In experiments on unstrained Fe2O3 (α (hematite), R-3c), the saturation moment per atom is 0.002 μB (in a saturating field, along perpendicular to [111], weak ferromagnetic moment of canted antiferromagnet).
Q: What does GGA-PBE give for ferric oxide (Fe2O3) [R-3c] (-3% uniaxial strain along [0001])?
A: The total magnetic moment per atom is 0.40 μ_B/atom.

Task: estimate the DFT-LDA result for BaTl2 [P63/mmc] (+1.5% biaxial strain in the (0001) plane, other dimensions held).
Answer: ΔE vs. the undeformed cell 4.770 meV per atom and mean in-plane stress σ∥ (positive = tensile) 1.471 GPa